Simulation summary

With PBE0-D3(BJ), we obtain for gaseous TaH5 a shortest Ta-H bond length (center to ligand) of 1.743 Å, a longest center-to-ligand Ta-H distance of 1.780 Å, an IAO net atomic charge on the central tantalum atom of 1.16 e and a QTAIM charge on the central Ta of 2.18 e.